With DD-r²SCANH, we obtain for InAlB2N4 (space group I-42m) a theoretical band gap of 4.6 eV. With PBEsol, we obtain for CsRbK2Sr4Bi4 (space group I4mm) ((001) biaxial strain, ε = +0.8%) a mean electron effective mass of 0.16 electron masses. With LDA, we obtain for bismuth monosulfide (BiS) (space group P-3m1) a volume of 26 Å³ per atom. With rev-vdW-DF2, we obtain for hexagonal germanium monoselenide an elastic constant C44 of 12.77 GPa and a Poisson's ratio (Hill average) of 0.229.